Simulation summary

ZrSi2 in Cmcm, (021) surface, outer planes as cut: Si/Si/Zr/Zr at depths of 0.0/0.4/1.0/1.3 Å, axes: 3.7 × 14.8 × 3.7 Å / RPBE//rev-vdW-DF2 (remark: not checked against measurements) / surface energy σ: 1.25 J/m²
C at the coincidence interface of Ir(111) with N-terminated wurtzite AlN(000-1), one solute atom per 0.77 nm², matched at 4:3 surface cells, rotated by 30°, AlN strained by 1% and 1% / PBEsol (remark: the same calculation in r2SCAN missed its lab check; an idealized interface, with no sites tried inside the AlN) / Rice-Wang strengthening energy per solute atom (positive = strengthening, negative = embrittling), solute remaining on the Ir surface: -1.80 eV